Simulation summary

amorphous indium zinc oxide with an atomic In:Zn ratio of 1:2, 84 O atoms, defect-free, quenched sample 4
functional: DFT (r2SCAN)
remark: not checked against measurements; a learned potential made the glass
width (standard deviation) of the distribution of initial-state 1s shifts over oxygen atoms: 0.29 eV
most negative O 1s core-level binding-energy shift from the average (initial-state approximation): -0.64 eV
highest O 1s binding energy shift from the atoms' average in the initial-state approximation: 0.56 eV